DFT results

compound	symmetry	system	method	volume [Å³ per atom]
Ga2Tl2Se3Te	R3m	under biaxial strain of +2.4% in the (0001) plane	r2SCAN+D3(BJ)-ATM	30.1